crystal  space group  functional  result
InGaIrO₆ (indium gallium iridium oxide)  P3̄1c  r²SCAN  hole mass (in the ab plane) 2.9 m_e; hole mass (along c) 2.2 m_e
MgAg4Ga  P4/mmm  r²SCAN  plasma frequency 7.64 eV; rms Fermi velocity 12.2 ×10⁵ m/s; resistivity times mean free path 10.8 ×10⁻¹⁶ Ω m²; lowest plasma frequency 7.58 eV; highest plasma frequency 7.75 eV; resistivity times mean free path along best axis 10.5 ×10⁻¹⁶ Ω m²